Computed values

Task: estimate the HSE06+D3(BJ) result for S2Se2Sn3Te2 (space group #164) (P3m1 order with 17% unlike pairs) (remark: doubtful: it includes the strain energy of another functional's geometry).
Answer: E − E(P3m1 order, 33% unlike pairs) -0.427 meV/atom